formula & space group & system & theory & result \\
\hline
monoclinic PtTe$_5$ & P2/m & - & SevenNet-l3i5 (machine-learned potential) & minimum optical phonon frequency ω$_{min}$ at the Γ point (imaginary modes negative) 10.28 cm^-1 \\
tetragonal ordered HgSe$_{0.2}$Te$_{0.8}$ & I$\bar{4}$ & - & Stillinger-Weber (force field) & arithmetic mean of the Voigt and Reuss shear moduli 15.12 GPa; VRH-averaged elastic modulus E 40.69 GPa; C$_{11}$ 61.60 GPa; C$_{12}$ 33.88 GPa; C$_{13}$ 36.47 GPa; C$_{33}$ 59.08 GPa \\
tetragonal Nb$_2$Ti$_5$HfN$_8$ & I4/mmm & Fe substitutional on Ti ($\mathrm{Fe_{Ti}}$) (site 1 of 2), 20% Fe & TASK & D(E) averaged from about 0.4 eV below to about 0.4 eV above E$_F$ 0.382 states/eV per atom; spin polarisation of the electronic states near the Fermi level -4.26 %; M$_{tot}$ per cell 2.949 μB; largest on-site spin moment 3.329 μB \\
tetragonal Cr$_2$W(001) slab & I4/mmm & 4.4 Å film & DFT-r2SCAN & workfunction 3.67 eV \\
La3Pd & Cmcm & (110) surface, 3.7 Å film & DFT-HSE06 & calculated band gap 0.00 eV \\
Ta4MoSi3C8 & P3m1 & neutral Si vacancy (site 2 of 3), 48-atom cell, from the pure elements & r²SCAN+SOC & formation energy E$_f$ 3.12 eV \\
tetragonal ZnAuYLa(110) slab & P4mm & 5.1 Å film & vdW-DF-C09 & workfunction 2.32 eV \\
RhCo3Sb12 & R-3 & neutral Sb-on-Co antisite, 32-atom cell & DFT-HSE06 & calculated gap between the highest occupied and lowest unoccupied levels 0.000 eV \\